According to GGA-PBEsol, a (110) film of Ru3PtGeSi3 (slab thickness of about 11 Å) has a work function of 4.89 eV. At the GGA-PBEsol level, the (110) facet of tetragonal Ti4VPd3 [P4/mmm, No. 123] (6.1 Å thick film) shows a work function of 4.21 eV.